First-principles data

Ga2Al3PSb2As2 (space group C2) | DFT-PBEsol (remark: doubtful: it relaxed to a cell whose proportions differ from the given one's by over 8%) | theoretical energy gap 0.78 eV
Fe4Sb4SeS3 (space group P1) | DFT-HSE06 | enthalpy of mixing ΔH_mix from the P21/c end members FeSbSe and FeSbS 7.862 meV atom⁻¹
Ta3VPt8Ni4 (space group I222) | DFT-HSE06 | theoretical energy gap 0.00 eV
ScFe2CP (space group Cmcm), Fe_P^{0} center, calculated in a cell of 30 atoms | DFT-PBEsol | mean density of states in a window of roughly ±0.4 eV centred on E_F 0.610 states/eV per atom
CsCl-type LaTl (space group Pm-3m), (110) slab, 5.5 Å slab | DFT-PBEsol | workfunction 3.02 eV
SrRh2As2 (space group P21/c) | DFT-PBEsol | mean density of states in a window of roughly ±0.4 eV centred on E_F 0.428 states/eV per atom
BiSbSTe2 (space group Cm) | PET-OMat-S+D3(BJ) (machine-learned potential) | formation energy from the elements -0.22 eV/atom
Ni3Au2CuSn6 (space group P-31m), (11-20) slab, 7.0 Å slab | DFT-PBEsol | mean density of states in a window of roughly ±0.2 eV centred on E_F 0.561 states/eV per atom
Sr3NbFe2O9 (space group P-3m1), O_i^{0} center, pure-element reservoirs, 45-atom supercell | DFT-PBEsol | formation enthalpy 1.53 eV
Sc3Fe4Ge2Si2 (space group Immm) | PET-OMat-S (machine-learned potential) (remark: not the ground state) | formation energy from the elements -0.61 eV/atom
ordered GaSb0.75As0.25 (space group Amm2) | PBEsol+D3(BJ) (remark: doubtful: it includes the strain energy of another functional's geometry) | enthalpy of mixing ΔH_mix from the P42/mnm end members GaAs and GaSb 18.54 meV atom⁻¹
CrGaF4 (space group C2/c), Ge_Ga center, on 1 of 6 sublattice sites | DFT-HSE06 (remark: doubtful: the run may have ended in a false, metastable or unconverged electronic or spin state) | theoretical maximum gap around the Fermi energy 2.431 eV | theoretical energy gap between occupied and unoccupied states 2.431 eV | maximum atom-resolved spin moment 3.678 μB